Calculated properties

formula  case  method  remark  result
isolated neutral Ne–Rb atom pair  zero of energy at infinitely separated atoms, lowest electronic state obtained  scalar-relativistic r²SCAN  not checked against measurements  pair interaction energy at an interatomic distance of 1.8 Å 3.760 eV; pair interaction energy at an interatomic distance of 2 Å 1.718 eV; pair interaction energy at an interatomic distance of 2.2 Å 0.776 eV; pair interaction energy at an interatomic distance of 2.4 Å 0.353 eV; pair interaction energy at an interatomic distance of 2.6 Å 0.168 eV; pair interaction energy at an interatomic distance of 2.8 Å 0.087 eV
gaseous WHCl3  name: trichlorohydridotungsten  ωB97M-V//ωB97X-D3(BJ)  -  energy of the relaxed cation relative to the cation at the neutral geometry -0.29 eV; E(anion//anion) − E(anion//neutral) -0.64 eV